| formula | space group | system | functional | nearest-neighbor Rh-Ge distance (charge state -2) [Å] | off-centre displacement of the Rh atom at charge -2 [Å] | nearest-neighbor Rh-Ge distance (charge state -3) [Å] | off-centre displacement of the Rh atom at charge -3 [Å] |
|---|---|---|---|---|---|---|---|
| ordered GeSe₀.₇₅S₀.₂₅ | P1̄ | rhodium replacing germanium, chemically ordered alloy, 2i lattice site, coordination shell of 1 S and 2 Se with mean radius 2.53 Å | HSE06 | 2.44 | 0.94 | 2.39 | 0.95 |